Q: What does HSE06 give for the (V_C–Be_C) defect complex in cubic diamond (carbon) (charge -2, spin 1, about C3v symmetry) (remark: such values missed their lab check; not corrected for spin contamination)?
A: The spin-spin dipolar zero-field splitting parameter D is 2974 MHz and the magnitude of the zero-field splitting parameter E (spin-spin contribution only) is 0.00 MHz.

Q: What does PBEsol on HSE06 geometries give for the (V_Si–P_Si) defect complex in 3C-silicon carbide (F-43m, cubic) (3C polytype, charge 0, spin 3/2, about Cs symmetry) (remark: such values missed their lab check; not corrected for spin contamination; values under 150 MHz may be the supercell's)?
A: The spin-spin dipolar zero-field splitting parameter D is 366 MHz and the magnitude of the zero-field splitting parameter E (spin-spin contribution only) is 4 MHz.